Calculated properties

crystal; system; method; remark; result
amorphous SiO2 with 4.1 × 10¹⁴ OH groups/cm²; "reaction O-H* + O-Mg(OH)* → (O)2Mg* + H2O (condensation; following O-H* + MgCp2 → O-Mg(C5H5)* + CpH and then O-Mg(C5H5)* + H2O → O-Mg(OH)* + CpH; the grafted Mg is bonded to one O and two OH of the surface), calculated in a cell of 1.45 square nanometers"; r2SCAN+rVV10; "one patch of a glass that a learned potential made; the starting surface has a lower form"; "TS bond length of the new H-O bond 1.32 angstrom; saddle-point distance R(O···H) of the bond broken in the reaction 1.13 angstrom; saddle-point distance R(Mg···O) of the bond broken in the reaction 1.96 angstrom; lower limit of the transition-state imaginary vibrational frequency 550 cm⁻¹"
m-HfO2; complex of Zr substituting for Hf and a missing O atom (ZrHf–VO), defect charge -1, S = 1/2, O position (4 × Hf, d_avg = 2.20 Å), ~C1 point symmetry; r2SCAN on HSE06 geometries; -; "summed spin population Σρ(Hf) 0.34 electrons; summed spin population Σρ(O) 0.28 electrons; summed spin population Σρ(Zr) 0.39 electrons"